Relaxed structures from a DFT study of CH3 adsorbed on Si-terminated C54-TiSi2(111) precovered with 1.7 C6H6 per nm²

They can include metastable forms and reference structures, such as a clean host or a free molecule. Learned potentials proposed many of the starting structures, and made any amorphous part.

A slab (C19H21Si64Ti32), relaxed in rev-vdW-DF2 with the first 40 atoms held:
136
Lattice="13.9682 0 0 -5.9337 13.0041 0 0 0 25" pbc="T T F"
Si 10.981 0.555 6
Si 1.509 2.181 6
Si 6.006 3.806 6
Si 10.502 5.432 6
Si 1.03 7.057 6
Si 5.526 8.683 6
Si -3.946 10.308 6
Si 0.551 11.934 6
Si 8.08 1.548 6.934
Si -1.392 3.174 6.934
Si 3.104 4.799 6.934
Si 7.601 6.425 6.934
Si -1.871 8.05 6.934
Si 2.625 9.676 6.934
Si 7.122 11.301 6.934
Si -2.35 12.927 6.934
Ti 13.449 0.798 7.256
Ti 3.977 2.423 7.256
Ti 8.473 4.049 7.256
Ti -0.999 5.674 7.256
Ti 3.498 7.3 7.256
Ti 7.994 8.925 7.256
Ti -1.478 10.551 7.256
Ti 3.019 12.176 7.256
Ti 6.051 0.165 8.19
Ti 10.548 1.791 8.19
Ti 1.076 3.416 8.19
Ti 5.572 5.042 8.19
Ti 10.068 6.667 8.19
Ti 0.597 8.293 8.19
Ti 5.093 9.918 8.19
Ti -4.379 11.544 8.19
Si 1.948 1.04 8.512
Si 6.445 2.666 8.512
Si 10.941 4.291 8.512
Si 1.469 5.917 8.512
Si 5.965 7.542 8.512
Si -3.506 9.168 8.512
Si 0.99 10.793 8.512
Si 5.486 12.419 8.512
Si -1.446 6.98 9.446
Si 8.505 0.454 9.458
Si 13.003 2.087 9.466
Si 3.526 3.709 9.453
Si 8.029 5.335 9.455
Si 3.052 8.581 9.458
Si 7.547 10.212 9.454
Si -1.932 11.84 9.452
Si 4.343 1.297 9.736
Si 8.821 2.921 9.729
Si 3.856 6.171 9.734
Si 8.354 7.801 9.743
Si -1.117 9.433 9.732
Si 3.376 11.047 9.74
Si 7.877 12.675 9.732
Si -0.655 4.572 9.762
Si 10.913 0.666 10.536
Si 1.467 2.276 10.485
Si 5.928 3.918 10.53
Si 10.457 5.547 10.521
Si 0.953 7.154 10.528
Si 5.465 8.796 10.542
Si -4.013 10.416 10.538
Si 0.481 12.043 10.544
Ti 6.813 1.531 11.132
Ti 11.308 3.157 11.124
Ti 6.33 6.404 11.127
Ti -3.134 8.028 11.149
Ti 1.357 9.65 11.14
Ti 5.853 11.286 11.132
Ti -3.614 12.909 11.14
Ti 1.837 4.761 11.157
Ti 13.368 0.947 11.885
Ti 3.916 2.574 11.887
Ti 8.384 4.197 11.887
Ti 3.439 7.444 11.889
Ti 7.905 9.082 11.9
Ti -1.573 10.702 11.892
Ti 2.935 12.322 11.901
Ti -1.087 5.824 11.964
Si 8.215 11.608 12.249
Si 4.691 0.231 12.275
Si 9.181 1.863 12.265
Si 4.209 5.105 12.275
Si 8.659 6.752 12.291
Si -0.768 8.364 12.256
Si 3.728 9.985 12.273
Si -0.378 3.471 12.511
Si 1.591 2.109 12.812
Si 11.067 0.488 12.891
Si 6.1 3.73 12.889
Si 10.529 5.386 12.868
Si 1.142 7.042 12.875
Si 5.614 8.595 12.902
Si -3.872 10.249 12.904
Si 0.641 11.848 12.903
C -0.579 4.337 14.24
H -0.895 5.405 14.257
H -1.349 3.791 14.809
H 0.387 4.307 14.764
H -1.176 10.157 15.121
H 13.612 0.412 15.261
H 6.012 11.576 15.399
H -2.781 8.3 15.518
H 2.451 5.327 15.636
C -0.834 9.234 15.598
C 7.988 12.425 15.605
H 4.638 6.502 15.692
C 7.05 11.394 15.688
C 3.369 4.756 15.791
C 4.599 5.417 15.822
C -1.739 8.195 15.829
H 1.216 9.896 15.755
H 2.355 2.852 15.918
C 3.318 3.368 15.939
C -4.648 12.189 15.95
H -3.911 12.992 15.868
C 5.778 4.69 15.999
H 6.741 5.204 16.015
C 0.507 9.09 15.957
C 4.496 2.638 16.111
C 5.726 3.299 16.142
C 7.443 10.126 16.12
H 4.459 1.552 16.215
H 6.711 9.319 16.179
H 6.649 2.729 16.269
C -1.306 7.019 16.443
C -4.255 10.921 16.386
C 8.773 9.891 16.472
H -2.014 6.208 16.63
C 0.942 7.908 16.561
H -3.215 10.736 16.662
C 0.034 6.876 16.811
H 1.991 7.792 16.842
H 9.08 8.9 16.814
H 0.373 5.955 17.291

A slab (C19H21Si64Ti32), relaxed in rev-vdW-DF2 with the first 40 atoms held:
136
Lattice="13.9682 0 0 -5.9337 13.0041 0 0 0 25" pbc="T T F"
Si 10.981 0.555 6
Si 1.509 2.181 6
Si 6.006 3.806 6
Si 10.502 5.432 6
Si 1.03 7.057 6
Si 5.526 8.683 6
Si -3.946 10.308 6
Si 0.551 11.934 6
Si 8.08 1.548 6.934
Si -1.392 3.174 6.934
Si 3.104 4.799 6.934
Si 7.601 6.425 6.934
Si -1.871 8.05 6.934
Si 2.625 9.676 6.934
Si 7.122 11.301 6.934
Si -2.35 12.927 6.934
Ti 13.449 0.798 7.256
Ti 3.977 2.423 7.256
Ti 8.473 4.049 7.256
Ti -0.999 5.674 7.256
Ti 3.498 7.3 7.256
Ti 7.994 8.925 7.256
Ti -1.478 10.551 7.256
Ti 3.019 12.176 7.256
Ti 6.051 0.165 8.19
Ti 10.548 1.791 8.19
Ti 1.076 3.416 8.19
Ti 5.572 5.042 8.19
Ti 10.068 6.667 8.19
Ti 0.597 8.293 8.19
Ti 5.093 9.918 8.19
Ti -4.379 11.544 8.19
Si 1.948 1.04 8.512
Si 6.445 2.666 8.512
Si 10.941 4.291 8.512
Si 1.469 5.917 8.512
Si 5.965 7.542 8.512
Si -3.506 9.168 8.512
Si 0.99 10.793 8.512
Si 5.486 12.419 8.512
Si 8.509 0.453 9.46
Si 13.004 2.078 9.458
Si 3.529 3.7 9.451
Si 8.016 5.333 9.451
Si -1.445 6.954 9.46
Si 3.054 8.577 9.46
Si 7.548 10.207 9.456
Si -1.921 11.829 9.456
Si 4.339 1.292 9.733
Si 8.828 2.916 9.736
Si -0.639 4.544 9.736
Si 3.864 6.166 9.726
Si 8.356 7.798 9.738
Si -1.117 9.419 9.735
Si 3.377 11.044 9.736
Si 7.88 12.671 9.741
Si 10.917 0.663 10.547
Si 10.419 5.544 10.536
Si 0.964 7.162 10.546
Si 5.472 8.789 10.549
Si -4.014 10.418 10.53
Si 0.488 12.051 10.541
Si 1.446 2.289 10.556
Si 5.923 3.929 10.593
Ti 11.313 3.155 11.134
Ti 1.862 4.781 11.138
Ti 6.343 6.401 11.123
Ti -3.131 8.029 11.143
Ti 1.365 9.652 11.137
Ti 5.861 11.279 11.14
Ti -3.607 12.898 11.139
Ti 6.817 1.54 11.151
Ti 13.37 0.932 11.898
Ti 3.897 2.542 11.89
Ti 8.34 4.179 11.891
Ti -1.086 5.801 11.908
Ti 3.438 7.389 11.907
Ti 7.921 9.064 11.907
Ti -1.556 10.678 11.895
Ti 2.94 12.302 11.909
Si -0.257 3.461 12.235
Si 3.748 9.945 12.238
Si 4.708 0.209 12.276
Si 9.185 1.847 12.27
Si 4.358 5.013 12.276
Si 8.711 6.713 12.282
Si -0.75 8.339 12.277
Si 8.236 11.596 12.282
Si 11.073 0.462 12.907
Si 1.612 2.062 12.924
Si 10.574 5.306 12.892
Si 1.132 6.943 12.902
Si 5.624 8.557 12.909
Si -3.848 10.216 12.887
Si 0.641 11.807 12.902
Si 6.11 3.485 13.13
C 6.258 3.215 15.022
H 6.926 2.355 15.196
H 12.508 2.299 15.419
H 2.867 8.852 15.387
H 5.276 3.007 15.472
H 6.696 4.101 15.507
H 0.295 4.055 15.604
H 0.687 0.116 15.724
C 12.231 3.324 15.677
H 0.409 9.044 15.704
C 2.426 9.812 15.664
H 4.317 10.856 15.655
H 6.617 11.796 15.741
H 10.118 2.886 15.784
C -0.753 4.31 15.774
C 1.047 9.92 15.844
C 3.239 10.939 15.812
C -5.209 12.035 15.843
C 10.89 3.653 15.88
C 7.578 11.29 15.854
H -3.053 11.972 15.942
H 6.704 9.319 15.995
C 7.627 9.901 15.991
C -3.977 11.39 15.967
C -1.11 5.625 16.083
C 8.859 9.254 16.113
C -3.927 9.998 16.101
C 10.533 4.969 16.189
H -0.339 6.395 16.159
H 8.897 8.166 16.203
H -2.961 9.494 16.186
C 0.481 11.152 16.183
C 2.674 12.17 16.152
H 9.245 0.046 16.265
H 9.483 5.227 16.347
C -2.45 5.954 16.294
H -0.599 11.236 16.324
C 1.295 12.276 16.342
H -2.727 6.982 16.534
H 6.785 0.234 16.608

A slab (C19H21Si64Ti32), relaxed in rev-vdW-DF2 with the first 40 atoms held:
136
Lattice="13.9682 0 0 -5.9337 13.0041 0 0 0 25" pbc="T T F"
Si 10.981 0.555 6
Si 1.509 2.181 6
Si 6.006 3.806 6
Si 10.502 5.432 6
Si 1.03 7.057 6
Si 5.526 8.683 6
Si -3.946 10.308 6
Si 0.551 11.934 6
Si 8.08 1.548 6.934
Si -1.392 3.174 6.934
Si 3.104 4.799 6.934
Si 7.601 6.425 6.934
Si -1.871 8.05 6.934
Si 2.625 9.676 6.934
Si 7.122 11.301 6.934
Si -2.35 12.927 6.934
Ti 13.449 0.798 7.256
Ti 3.977 2.423 7.256
Ti 8.473 4.049 7.256
Ti -0.999 5.674 7.256
Ti 3.498 7.3 7.256
Ti 7.994 8.925 7.256
Ti -1.478 10.551 7.256
Ti 3.019 12.176 7.256
Ti 6.051 0.165 8.19
Ti 10.548 1.791 8.19
Ti 1.076 3.416 8.19
Ti 5.572 5.042 8.19
Ti 10.068 6.667 8.19
Ti 0.597 8.293 8.19
Ti 5.093 9.918 8.19
Ti -4.379 11.544 8.19
Si 1.948 1.04 8.512
Si 6.445 2.666 8.512
Si 10.941 4.291 8.512
Si 1.469 5.917 8.512
Si 5.965 7.542 8.512
Si -3.506 9.168 8.512
Si 0.99 10.793 8.512
Si 5.486 12.419 8.512
Si 8.505 0.475 9.445
Si 13.002 2.081 9.458
Si 3.529 3.711 9.452
Si 8.021 5.337 9.454
Si -1.445 6.957 9.455
Si 3.052 8.586 9.47
Si 7.544 10.212 9.453
Si -1.925 11.837 9.455
Si 4.337 1.3 9.734
Si 8.833 2.931 9.74
Si -0.641 4.547 9.735
Si 3.861 6.173 9.741
Si 8.36 7.798 9.73
Si -1.129 9.423 9.732
Si 7.872 12.675 9.737
Si 3.362 11.072 9.759
Si 10.9 0.655 10.521
Si 1.446 2.295 10.535
Si 5.939 3.914 10.54
Si 10.432 5.54 10.539
Si 0.963 7.169 10.544
Si 5.484 8.778 10.49
Si -4.019 10.418 10.545
Si 0.501 12.049 10.511
Ti 6.817 1.523 11.143
Ti 11.308 3.149 11.143
Ti 1.837 4.782 11.132
Ti 6.337 6.409 11.139
Ti -3.136 8.029 11.126
Ti 1.359 9.662 11.13
Ti -3.621 12.912 11.129
Ti 5.854 11.266 11.158
Ti 13.397 0.941 11.898
Ti 3.887 2.583 11.885
Ti 8.382 4.2 11.904
Ti -1.084 5.822 11.893
Ti 3.416 7.451 11.896
Ti 7.927 9.075 11.876
Ti -1.565 10.697 11.894
Ti 2.926 12.329 11.955
Si 4.654 0.248 12.265
Si 9.173 1.87 12.287
Si -0.282 3.481 12.255
Si 4.191 5.113 12.271
Si 8.716 6.731 12.262
Si -0.768 8.36 12.266
Si 8.227 11.605 12.272
Si 3.64 9.982 12.523
Si 5.607 8.618 12.823
Si 11.088 0.534 12.856
Si 1.602 2.108 12.9
Si 6.078 3.738 12.899
Si 10.59 5.354 12.902
Si 1.12 6.979 12.905
Si -3.851 10.216 12.903
Si 0.581 11.892 12.856
C 3.436 10.859 14.25
H 3.092 11.92 14.251
H 2.677 10.302 14.821
H 4.405 10.849 14.771
H 4.211 1.848 15.297
H 11.533 3.119 15.263
H -0.768 4.965 15.284
H 8.082 8.409 15.282
H 6.459 6.53 15.447
H -3.114 12.798 15.496
C 4.671 0.905 15.603
C 12.553 2.928 15.607
C -0.477 3.964 15.613
C 8.42 7.424 15.613
H 6.658 1.745 15.741
C 7.508 6.371 15.712
C -2.045 12.756 15.719
H -3.488 8.037 15.833
C 6.044 0.848 15.855
C 9.765 7.217 15.928
H 12.196 0.835 16.003
C 12.927 1.646 16.014
C 0.836 3.717 16.02
H 1.572 4.524 16.01
C 7.939 5.112 16.134
C -1.454 11.547 16.09
H 7.225 4.29 16.213
H -2.062 10.643 16.168
C 0.701 12.642 16.226
C 10.196 5.957 16.349
C -0.082 11.489 16.345
C 0.27 1.398 16.425
C 1.209 2.433 16.428
H 1.774 12.597 16.422
C 9.282 4.905 16.455
H 11.245 5.793 16.603
H 0.381 10.543 16.631
H 0.562 0.396 16.745
H 2.232 2.239 16.754
H 9.62 3.922 16.79

A slab (C19H21Si64Ti32), relaxed in rev-vdW-DF2 with the first 40 atoms held:
136
Lattice="13.9682 0 0 -5.9337 13.0041 0 0 0 25" pbc="T T F"
Si 10.981 0.555 6
Si 1.509 2.181 6
Si 6.006 3.806 6
Si 10.502 5.432 6
Si 1.03 7.057 6
Si 5.526 8.683 6
Si -3.946 10.308 6
Si 0.551 11.934 6
Si 8.08 1.548 6.934
Si -1.392 3.174 6.934
Si 3.104 4.799 6.934
Si 7.601 6.425 6.934
Si -1.871 8.05 6.934
Si 2.625 9.676 6.934
Si 7.122 11.301 6.934
Si -2.35 12.927 6.934
Ti 13.449 0.798 7.256
Ti 3.977 2.423 7.256
Ti 8.473 4.049 7.256
Ti -0.999 5.674 7.256
Ti 3.498 7.3 7.256
Ti 7.994 8.925 7.256
Ti -1.478 10.551 7.256
Ti 3.019 12.176 7.256
Ti 6.051 0.165 8.19
Ti 10.548 1.791 8.19
Ti 1.076 3.416 8.19
Ti 5.572 5.042 8.19
Ti 10.068 6.667 8.19
Ti 0.597 8.293 8.19
Ti 5.093 9.918 8.19
Ti -4.379 11.544 8.19
Si 1.948 1.04 8.512
Si 6.445 2.666 8.512
Si 10.941 4.291 8.512
Si 1.469 5.917 8.512
Si 5.965 7.542 8.512
Si -3.506 9.168 8.512
Si 0.99 10.793 8.512
Si 5.486 12.419 8.512
Si -1.938 11.827 9.45
Si 8.502 0.456 9.455
Si 13.003 2.077 9.457
Si 3.53 3.701 9.456
Si 8.029 5.332 9.454
Si -1.446 6.954 9.457
Si 3.054 8.579 9.456
Si 7.543 10.206 9.458
Si 4.334 1.288 9.725
Si 8.83 2.923 9.73
Si -0.638 4.543 9.739
Si 3.858 6.166 9.737
Si 8.354 7.797 9.741
Si -1.123 9.423 9.73
Si 3.373 11.043 9.74
Si 7.874 12.668 9.731
Si 10.885 0.658 10.528
Si 1.442 2.288 10.53
Si 5.935 3.925 10.532
Si 10.438 5.537 10.544
Si 0.966 7.159 10.546
Si 5.465 8.791 10.553
Si -4.03 10.414 10.56
Si 0.499 12.063 10.58
Ti 6.811 1.546 11.116
Ti 11.312 3.145 11.135
Ti 1.843 4.771 11.137
Ti 6.337 6.401 11.136
Ti -3.138 8.025 11.132
Ti 1.356 9.659 11.129
Ti 5.848 11.286 11.129
Ti -3.605 12.905 11.135
Ti 13.37 0.926 11.898
Ti 3.921 2.534 11.903
Ti 8.391 4.192 11.896
Ti -1.08 5.797 11.906
Ti 3.415 7.426 11.9
Ti 7.905 9.06 11.907
Ti -1.564 10.664 11.902
Ti 2.936 12.305 11.916
Si 4.779 0.175 12.236
Si -0.759 8.319 12.242
Si 3.732 9.955 12.246
Si 9.183 1.849 12.262
Si -0.276 3.466 12.275
Si 4.223 5.079 12.259
Si 8.709 6.723 12.28
Si 8.244 11.589 12.256
Si 11.084 0.485 12.881
Si 1.607 2.079 12.874
Si 6.108 3.708 12.892
Si 10.589 5.323 12.9
Si 1.121 6.946 12.914
Si 5.614 8.558 12.918
Si -3.843 10.199 12.928
Si 0.602 11.59 12.948
H 2.787 12.397 14.169
C 1.731 12.107 14.411
H 1.281 12.966 14.93
H 1.819 11.244 15.091
H -2.88 8.227 15.417
H -0.959 9.802 15.449
H 2.155 4.415 15.474
H 3.754 6.321 15.48
H -0.273 2.782 15.692
C 3.211 4.239 15.695
C 4.109 5.31 15.693
C -1.895 7.879 15.738
H 0.565 0.437 15.77
C 12.994 1.955 15.829
C -0.814 8.762 15.754
C 13.464 0.64 15.87
H 2.967 2.107 15.948
C 11.627 2.214 15.939
C 3.668 2.945 15.95
H 11.258 3.24 15.885
C 5.465 5.084 15.938
H 6.171 5.918 15.917
H 7.001 11.556 16.039
C 6.634 12.585 16.023
C 10.729 1.155 16.088
H -2.563 5.861 16.108
C -1.714 6.548 16.118
C 0.449 8.312 16.144
C 5.266 12.842 16.132
H 9.657 1.356 16.162
C 5.023 2.718 16.199
C 5.923 3.787 16.188
H 1.299 8.998 16.153
H 4.563 12.013 16.244
H 5.38 1.704 16.393
H 6.985 3.611 16.373
C -0.453 6.097 16.513
C 0.629 6.98 16.526
H -0.315 5.058 16.821
H 1.614 6.632 16.845
